According to r²SCAN ΔSCF, an O atom (neighbours Ga at 1.89 Å (which has 4 O), Ga at 1.97 Å (4 O), In at 2.16 Å (4 O); 2.27 Å from the defect) at an O vacancy (charge +2; the missing O was bonded to 2 In and 1 Ga; nearest metals Ga at 2.1 Å, In at 2.4 Å, In at 2.8 Å, Ga at 3.5 Å and In at 3.8 Å) in amorphous InGaZnO4 (cooled at 270 K/ps) (remark: not checked against measurements; a learned potential made the glass; includes a lasting rearrangement of the glass; without the cell's charged background, about 0.2 eV higher per unit of positive charge) has an O 1s XPS binding energy shift vs. the mean over O atoms in the defect-free film of 1.09 eV.